Calculated properties

## bixbyite In2O3 [Ia-3], N on O's site next to interstitial H, net spin 1 μB at charge +1 and 0 μB at charge 0, in a metastable form at charge +1
DD-r2SCAN + one-dimensional multiphonon theory with HSE06 coupling results
remark: one charge is never the lowest (negative U); the host also self-traps holes; such values missed their lab check badly, and real capture can be far faster
direct MPE hole capture cross section at 300 K (initial charge 0): 5.3e-16 cm²

## HfO₄Zr [Pc, No. 7], complex of a W atom occupying a Hf lattice site and a H interstitial, total spin moment of 2 μB in the -1 charge state and 1 μB in the -2 charge state, with a metastable structure in the -2 charge state
HISS + one-dimensional multiphonon theory with HSE06 coupling results
remark: such values missed their lab check badly, and real capture can be far faster
electron-capture cross section of the -1 charge state at 300 K, direct multiphonon process: 1.9e-16 cm²

## InGaZnO4 [P2/m], Al on Zn's site next to a vacancy of Zn, with its cations ordered, net spin 1 μB at charge +2 and 0 μB at charge +1
HISS + one-dimensional multiphonon theory with HSE06 coupling results
remark: one charge is never the lowest (negative U); such values missed their lab check badly, and real capture can be far faster
direct MPE hole capture cross section at 300 K (initial charge +1): 2e-18 cm²

## GaN, complex of a Ca atom occupying a Ga lattice site and a P atom occupying a N lattice site, total spin moment of 0 μB in the +3 charge state and 1 μB in the +2 charge state, with a metastable structure in the +3 charge state
HISS + one-dimensional multiphonon theory with HSE06 coupling results
remark: it has rearranged away from the named sites; one charge is never the lowest (negative U); the same atoms are lower as another defect; the repulsion is overstated; such values missed their lab check badly, and real capture can be far faster
direct MPE hole capture cross section at 300 K (initial charge +2): 1.4e-19 cm²

## ZrSiO4 [I41/amd], vacancy of Zr, net spin 1 μB at charge -1 and 0 μB at charge -2
HSE06 + one-dimensional multiphonon theory results
remark: one charge is never the lowest (negative U); the carrier changes its orbital on the way; from an extrapolated curve; near or past the s-wave limit, so it only shows fast capture; such values missed their lab check badly, and real capture can be far faster
direct MPE hole capture cross section at 300 K (initial charge -2): 1.9e-12 cm²
direct MPE hole capture cross section at 150 K (initial charge -2): 3.7e-12 cm²
direct MPE hole capture cross section at 450 K (initial charge -2): 1.3e-12 cm²
hole capture coefficient C_p at 300 K by direct multiphonon capture, initial charge state -2: 1.1e-05 cm³/s
E_a of the hole-capture cross-section σ_p(T) around 300 K (initial charge state q = -2): -0.03 eV

## corundum (Al₂O₃), Ni atom occupying an Al lattice site, total magnetic moment 2 μB for q = -1 and 1 μB for q = -2
HISS + one-dimensional multiphonon theory with HSE06 coupling results
remark: the carrier changes its orbital on the way; from an extrapolated curve; other routes probably dominate; depends on where the coupling is taken; such values missed their lab check badly, and real capture can be far faster
electron-capture cross section of the -1 charge state at 300 K, direct multiphonon process: 3.1e-19 cm²

## 4H-SiC [P63mc], N on C's site next to a vacancy of C, on the hexagonal site of C and the quasi-cubic site of C, net spin 0 μB at charge +3 and 1 μB at charge +2, in a metastable form at charge +2
HISS + one-dimensional multiphonon theory with HSE06 coupling results
remark: the pair isn't bound at some charges; from an extrapolated curve; other routes probably dominate; such values missed their lab check badly, and real capture can be far faster
electron-capture cross section of the +3 charge state at 300 K, direct multiphonon process: 4.1e-22 cm²

## β-Ga₂O₃, complex of a Hf atom occupying a Ga lattice site and a vacancy on the Ga sublattice, 4-fold O-coordinated Ga site (mean distance 1.84 Å) and 4-fold O-coordinated Ga site (mean distance 1.84 Å), total magnetic moment 2 μB for q = 0 and 1 μB for q = -1
DD-r2SCAN + one-dimensional multiphonon theory with HSE06 coupling results
remark: it has rearranged away from the named sites; one charge is never the lowest (negative U); from an extrapolated curve; such values missed their lab check badly, and real capture can be far faster
electron-capture cross section of the 0 charge state at 300 K, direct multiphonon process: 4.8e-20 cm²

## Si, complex of an Au substitutional and a S substitutional, total magnetic moment 2 μB for q = +1 and 1 μB for q = 0
HISS + one-dimensional multiphonon theory with HSE06 coupling results
remark: the spin is unsure; from an extrapolated curve; other routes probably dominate; such values missed their lab check badly, and real capture can be far faster
direct MPE hole capture cross section at 300 K (initial charge 0): 4.4e-19 cm²

## rutile (O₂Ti), Re atom occupying a Ti lattice site, total magnetic moment 0 μB for q = +3 and 1 μB for q = +2
HISS + one-dimensional multiphonon theory with HSE06 coupling results
remark: depends on the cell's size; the host also self-traps holes; other routes probably dominate; such values missed their lab check badly, and real capture can be far faster
direct MPE hole capture cross section at 300 K (initial charge +2): 2.1e-20 cm²

## zinc-blende GaAs [F-43m], Be on Ga's site next to a vacancy of Ga, net spin 2 μB at charge -2 and 1 μB at charge -3
HISS + one-dimensional multiphonon theory with HSE06 coupling results
remark: the pair isn't bound at some charges; from an extrapolated curve; other routes probably dominate; such values missed their lab check badly, and real capture can be far faster
electron-capture cross section of the -2 charge state at 300 K, direct multiphonon process: 7.8e-20 cm²

## quartz (O₂Si) [P3₂21, No. 154], complex of a Zr atom occupying a Si lattice site and the O self-interstitial, total spin moment of 1 μB in the -1 charge state and 0 μB in the -2 charge state, with a metastable structure in the -1 charge state
HSE06 + one-dimensional multiphonon theory results
remark: from an extrapolated curve; other routes probably dominate; such values missed their lab check badly, and real capture can be far faster
direct MPE hole capture cross section at 300 K (initial charge -2): 1.8e-21 cm²
direct MPE hole capture cross section at 150 K (initial charge -2): 6.3e-22 cm²
direct MPE hole capture cross section at 450 K (initial charge -2): 8.9e-21 cm²
hole capture coefficient C_p at 300 K by direct multiphonon capture, initial charge state -2: 1e-14 cm³/s
E_a of the hole-capture cross-section σ_p(T) around 300 K (initial charge state q = -2): 0.08 eV

## CdTe, Ge atom occupying a Cd lattice site, total magnetic moment 0 μB for q = +2 and 1 μB for q = +1
r2SCAN + one-dimensional multiphonon theory with HSE06 coupling results
remark: other routes probably dominate; depends on where the coupling is taken; such values missed their lab check badly, and real capture can be far faster
direct MPE hole capture cross section at 300 K (initial charge +1): 9.8e-20 cm²

## BN [F4̄3m, No. 216], antisite N on the B sublattice, total spin moment of 1 μB in the -1 charge state and 0 μB in the -2 charge state, with a metastable structure in the -2 charge state
HSE06 + one-dimensional multiphonon theory results
remark: depends on where the coupling is taken; such values missed their lab check badly, and real capture can be far faster
electron-capture cross section of the -1 charge state at 300 K, direct multiphonon process: 1.2e-19 cm²
electron-capture cross section of the -1 charge state at 150 K, direct multiphonon process: 1.8e-20 cm²
electron-capture cross section of the -1 charge state at 450 K, direct multiphonon process: 3e-19 cm²
nonradiative electron capture coefficient at 300 K, direct multiphonon emission, for a center initially in charge state -1: 2.2e-12 cm³/s
local Arrhenius activation energy of the electron-capture cross-section σ_n at about 300 K, trap charge -1 before capture: 0.06 eV

## rutile SnO2 [P42/mnm], Mg on Sn's site, net spin 2 μB at charge 0 and 1 μB at charge -1
HISS + one-dimensional multiphonon theory with HSE06 coupling results
remark: other routes probably dominate; such values missed their lab check badly, and real capture can be far faster
electron-capture cross section of the 0 charge state at 300 K, direct multiphonon process: 1.1e-21 cm²

## AlN, complex of a Si atom occupying an Al lattice site and a vacancy on the N sublattice, total magnetic moment 0 μB for q = 0 and 1 μB for q = -1
HSE06 + one-dimensional multiphonon theory results
remark: from an extrapolated curve; other routes probably dominate; such values missed their lab check badly, and real capture can be far faster
electron-capture cross section of the 0 charge state at 300 K, direct multiphonon process: 3.6e-17 cm²
electron-capture cross section of the 0 charge state at 150 K, direct multiphonon process: 5.4e-17 cm²
electron-capture cross section of the 0 charge state at 450 K, direct multiphonon process: 2.7e-17 cm²
nonradiative electron capture coefficient at 300 K, direct multiphonon emission, for a center initially in charge state 0: 7.6e-10 cm³/s
local Arrhenius activation energy of the electron-capture cross-section σ_n at about 300 K, trap charge 0 before capture: -0.02 eV

## m-O₂Zr, N interstitial, total magnetic moment 0 μB for q = +3 and 1 μB for q = +2
DD-r2SCAN + one-dimensional multiphonon theory with HSE06 coupling results
remark: the host also self-traps holes; the repulsion is overstated; such values missed their lab check badly, and real capture can be far faster
direct MPE hole capture cross section at 300 K (initial charge +2): 9.5e-20 cm²

## A-La₂O₃, Cu atom occupying a La lattice site, total magnetic moment 0 μB for q = 0 and 1 μB for q = -1
HSE06 + one-dimensional multiphonon theory results
remark: it has rearranged away from the named sites; the host also self-traps holes; other routes probably dominate; such values missed their lab check badly, and real capture can be far faster
direct MPE hole capture cross section at 300 K (initial charge -1): 4.8e-15 cm²
direct MPE hole capture cross section at 150 K (initial charge -1): 8.4e-15 cm²
direct MPE hole capture cross section at 450 K (initial charge -1): 3.4e-15 cm²
hole capture coefficient C_p at 300 K by direct multiphonon capture, initial charge state -1: 3.7e-08 cm³/s
E_a of the hole-capture cross-section σ_p(T) around 300 K (initial charge state q = -1): -0.02 eV

## MgO [Fm-3m], N on O's site, net spin 1 μB at charge 0 and 0 μB at charge -1
r2SCAN + one-dimensional multiphonon theory with HSE06 coupling results
remark: the carrier changes its orbital on the way; from an extrapolated curve; other routes probably dominate; such values missed their lab check badly, and real capture can be far faster
direct MPE hole capture cross section at 300 K (initial charge -1): 1.4e-14 cm²

## beta-N₄Si₃, complex of an Al atom occupying a Si lattice site and a H interstitial, total magnetic moment 1 μB for q = -1 and 0 μB for q = -2
HSE06 + one-dimensional multiphonon theory results
remark: one charge is never the lowest (negative U); it has rearranged away from the named sites; the pair isn't bound at some charges; one vibration describes it poorly; from an extrapolated curve; other routes probably dominate; depends on where the coupling is taken; such values missed their lab check badly, and real capture can be far faster
direct MPE hole capture cross section at 300 K (initial charge -2): 2e-15 cm²
direct MPE hole capture cross section at 150 K (initial charge -2): 3.8e-15 cm²
direct MPE hole capture cross section at 450 K (initial charge -2): 1.7e-15 cm²
hole capture coefficient C_p at 300 K by direct multiphonon capture, initial charge state -2: 2.4e-08 cm³/s
E_a of the hole-capture cross-section σ_p(T) around 300 K (initial charge state q = -2): -0.02 eV

## monoclinic HfO₂, complex of a C atom occupying an O lattice site and a La atom occupying a Hf lattice site, on O bonded to 4 Hf at 2.20 Å on average, magnetization 0 μB per cell at charge -1 and 1 μB per cell at charge -2, not the lowest-energy form at charge -2
HISS + one-dimensional multiphonon theory with HSE06 coupling results
remark: a lower electronic state was found; from an extrapolated curve; such values missed their lab check badly, and real capture can be far faster
electron-capture cross section of the -1 charge state at 300 K, direct multiphonon process: 2.4e-18 cm²

## rutile GeO₂ [P4₂/mnm, No. 136], Au atom occupying a Ge lattice site, total magnetic moment 1 μB for q = 0 and 2 μB for q = -1
HSE06 + one-dimensional multiphonon theory results
remark: other routes probably dominate; such values missed their lab check badly, and real capture can be far faster
electron-capture cross section of the 0 charge state at 300 K, direct multiphonon process: 9.9e-20 cm²
electron-capture cross section of the 0 charge state at 150 K, direct multiphonon process: 1.5e-19 cm²
electron-capture cross section of the 0 charge state at 450 K, direct multiphonon process: 7.4e-20 cm²
nonradiative electron capture coefficient at 300 K, direct multiphonon emission, for a center initially in charge state 0: 2.2e-12 cm³/s
local Arrhenius activation energy of the electron-capture cross-section σ_n at about 300 K, trap charge 0 before capture: -0.02 eV

## OZn, complex of a S atom occupying an O lattice site and a vacancy on the O sublattice, total magnetic moment 1 μB for q = +1 and 0 μB for q = 0
HISS + one-dimensional multiphonon theory with HSE06 coupling results
remark: one charge is never the lowest (negative U); other routes probably dominate; such values missed their lab check badly, and real capture can be far faster
direct MPE hole capture cross section at 300 K (initial charge 0): 3.9e-19 cm²

## α-OSn, vacancy on the O sublattice, total magnetic moment 0 μB for q = +2 and 1 μB for q = +1
DD-r2SCAN + one-dimensional multiphonon theory with HSE06 coupling results
remark: one charge is never the lowest (negative U); such values missed their lab check badly, and real capture can be far faster
direct MPE hole capture cross section at 300 K (initial charge +1): 2.3e-16 cm²

## hafnon (HfO₄Si), B atom occupying a Si lattice site, total magnetic moment 1 μB for q = 0 and 0 μB for q = -1
r2SCAN + one-dimensional multiphonon theory with HSE06 coupling results
remark: from an extrapolated curve; near or past the s-wave limit, so it only shows fast capture; such values missed their lab check badly, and real capture can be far faster
direct MPE hole capture cross section at 300 K (initial charge -1): 5.2e-13 cm²

## antiferrodistortive O₃SrTi, Rh atom occupying a Ti lattice site, total magnetic moment 3 μB for q = +2 and 2 μB for q = +1
HSE06 + one-dimensional multiphonon theory results
remark: depends on the cell's size; may include a distortion of the host itself; such values missed their lab check badly, and real capture can be far faster
direct MPE hole capture cross section at 300 K (initial charge +1): 1.1e-15 cm²
direct MPE hole capture cross section at 150 K (initial charge +1): 1.4e-15 cm²
direct MPE hole capture cross section at 450 K (initial charge +1): 8.8e-16 cm²
hole capture coefficient C_p at 300 K by direct multiphonon capture, initial charge state +1: 7.1e-09 cm³/s
E_a of the hole-capture cross-section σ_p(T) around 300 K (initial charge state q = +1): -0.01 eV